Simulation summary

According to r²SCAN+rVV10, C13H14N2O4 in No. 2 has an E_form of -0.25 eV per atom. At the r²SCAN level, AsGePd3 in No. 26 shows an E_form of -0.35 eV per atom. According to r²SCAN, CsH9NaRe in No. 62 has an E_form of -0.31 eV per atom. At the r²SCAN level, AgLa2Ni4Sb3 in No. 115 shows an E_form of -0.65 eV per atom. According to r²SCAN, Ti2FeB2 in Cmmm has an E_form of -0.73 eV per atom. At the r²SCAN level, Cu2Yb in No. 74 shows an E_form of -0.22 eV per atom. According to r²SCAN, Y6In2N in Fm-3m has an E_form of -0.76 eV per atom. According to r²SCAN+rVV10, Rb3SiTe3 in No. 12 has an E_form of -0.98 eV per atom. According to r²SCAN, Au4CaSc3 in No. 166 has an E_form of -0.82 eV per atom. At the r²SCAN+U+rVV10 level, CoF3H in No. 14 shows an E_form of -2.04 eV per atom. At the r²SCAN level, Zr2Pt2Au in P4/mbm shows an E_form of -0.99 eV per atom. At the r²SCAN level, BaCaS3Zn in No. 63 shows an E_form of -1.94 eV per atom. According to r²SCAN, Fe2NiSe4 in No. 8 has an E_form of -0.32 eV per atom. At the r²SCAN+rVV10 level, C10H2I2O2S2 in No. 14 shows an E_form of 0.03 eV per atom. According to r²SCAN, CaN2OW in No. 1 has an E_form of -1.59 eV per atom. At the r²SCAN+rVV10 level, Cs3CeNp3S8 in R-3m shows an E_form of -1.98 eV per atom. According to r²SCAN, O5TeW in No. 9 has an E_form of -1.73 eV per atom. According to r²SCAN, Sr3Zn4 in No. 71 has an E_form of -0.22 eV per atom. According to r²SCAN+rVV10, C2H5CdN3O5S in No. 2 has an E_form of -0.77 eV per atom. According to r²SCAN, CoSnS in P21/c has an E_form of -0.35 eV per atom. According to r²SCAN, IrSe2Te in No. 1 has an E_form of -0.23 eV per atom. According to r²SCAN, CuScSi in No. 194 has an E_form of -0.66 eV per atom. According to r²SCAN+U, Cu11Mg4O15 in No. 25 has an E_form of -1.38 eV per atom. At the r²SCAN level, BaO4PdSr in No. 107 shows an E_form of -2.00 eV per atom.